antipolar Pbca-Hf₀.₅Zr₀.₅O₂ with 6.25% of the host cations replaced by barium and 3.12% of the oxygen sites left vacant to compensate, clamped to the polar phase's (001) plane at +2% biaxial strain, in its own lowest orientation, one quasi-random Hf15Zr15Ba2O62 cell / r2SCAN+rVV10 / effective coordination number of barium: 7.1 / average bond length l_av of Ba: 2.651 Å / effective coordination number of hafnium: 6.6 / average bond length l_av of Hf: 2.133 Å / effective coordination number of zirconium: 6.4 / average bond length l_av of Zr: 2.150 Å